First-principles data

compound; symmetry; case; functional; calculated bandgap energy [eV]
CdSrSi; P63/mmc; lattice fixed to that of SrZnSi; GGA-PBEsol; 0.00